an intact Si–O bond close to the interface between amorphous SiO2 and the amorphous InGaZnO4 beneath it (model 2) (0.8 Å into the amorphous SiO2 from interface 2, total charge 0, reaction: Si-O + H2 → Si-H + H-O) was studied in r²SCAN+rVV10 + transition-state theory with a kT/h prefactor (remark: one path at one site in one model; more than one step, with one saddle converged; not checked against measurements), where its log10 kf (kf in s⁻¹, ZPE-corrected) at 125 °C equals -10.7, its log10 kf (kf in s⁻¹, ZPE-corrected) at 400 °C equals -0.8, its zero-point-corrected log10 of the reverse reaction rate in s⁻¹ at 125 °C equals 9.8 and its zero-point-corrected log10 of the reverse reaction rate in s⁻¹ at 400 °C equals 11.3.

Within RPBE + transition-state theory with a kT/h prefactor, a regular Si-Si bond near the interface of SiO2 on Si0.75Ge0.25(001) strained to Si (1.6 Å into the Si0.75Ge0.25 from interface 1, total charge 0, reaction: among the atoms of Si-Si + H2O, a step that breaks Si-Si and O-H and forms Si-O, Si-H and Si-O) (remark: one path at one site in one model; a more direct path may be much lower; not checked against measurements) is found to have a log10 kf (kf in s⁻¹, ZPE-corrected) at 125 °C of -13.8, a log10 kf (kf in s⁻¹, ZPE-corrected) at 400 °C of -2.6, a zero-point-corrected log10 of the reverse reaction rate in s⁻¹ at 125 °C of -9.7 and a zero-point-corrected log10 of the reverse reaction rate in s⁻¹ at 400 °C of -0.2.

Within LC-ωPBE + transition-state theory with a kT/h prefactor, a near-interface Si dangling bond with three O neighbours in SiO2 on the polar 4H-SiC surfaces (4.6 Å into the amorphous SiO2 from interface 1, the Si face, (0001), of 4H-SiC against SiO2, total charge 0, reaction: Si• + HCl → Si-Cl + H) (remark: one path at one site in one model; a higher saddle may be missing; not checked against measurements) is found to have a log10 kf (kf in s⁻¹, ZPE-corrected) at 125 °C of 8.6, a log10 kf (kf in s⁻¹, ZPE-corrected) at 400 °C of 10.6, a zero-point-corrected log10 of the reverse reaction rate in s⁻¹ at 125 °C of 3.2 and a zero-point-corrected log10 of the reverse reaction rate in s⁻¹ at 400 °C of 7.4.